Calculated properties

Q: What does r2SCAN give for the (11-20) surface plane of VFe4AlSi2 in R-3m, no. 166 (7.8 Å thick film) (remark: doubtful)?
A: The γ_surf is 2.88 J/m2.

Task: estimate the GAM result for the (110) surface plane of half-Heusler HfRhAs in F-43m, no. 216 (12.7 Å thick film).
Answer: work function φ 3.82 eV

Task: estimate the HSEsol result for CsNiI3 in P63/mmc, no. 194 (remark: not the ground state).
Answer: max. atomic spin moment m_s 1.538 Bohr magnetons

Q: What does PBEsol give for Ti4CoIr3As4 in P-43m, no. 215?
A: The Δn (n_e − n_o) is 0.000.